DFT results

| compound | space group | method | density [g/cc] | E_compound − E_competing phases [meV per atom] | cohesive energy E_c [eV/atom] | N(E_F) [per eV per atom] |
|---|---|---|---|---|---|---|
| Mn2Au3Sb3 | Imm2 | r²SCAN+rVV10 | 9.45 | 46 | 3.50 | 0.29 |